GGA-PBEsol gives LiCaSb [P4/nmm] a compression modulus of 39 GPa. PET-OMat-S (machine-learned potential) gives Ir4Ni [R-3m] a compression modulus of 302 GPa. HSE06 hybrid DFT gives CaPt3ZnAl [P2/m] a compression modulus of 131 GPa. GGA-PBEsol gives Zr2CoSi2 [Immm] a compression modulus of 172 GPa.